MACE-MPA-0 (machine-learned potential) gives CoIr₂PdSi₈ (Cmmm, #65) a volume per atom of 15.1 Å^3/atom. DFT-PBE predicts that AlMg₂NbO₆ (R3, #146) has an elastic constant C13 of 78.57 GPa, an elastic constant C33 of 258.1 GPa and an elastic constant C44 of 71.00 GPa. DFT (LDA) predicts that a neutral missing S atom (v_S) in molybdenite (MoS₂) (P6₃/mmc, #194) (24-atom supercell) has a calculated largest energy gap near the Fermi level of 0.224 eV and a calculated occupied-unoccupied gap of 0.224 eV. DFT-r2SCAN predicts that ordered In₀.₅Ga₀.₅P (P3m1, #156) has a cell parameter a of 4.002 Å, a cell parameter along the c axis of 6.624 Å, a ρ of 4.455 g/cm3, an average nearest-neighbour interatomic distance of 2.413 Å and a smallest interatomic separation of 2.362 Å.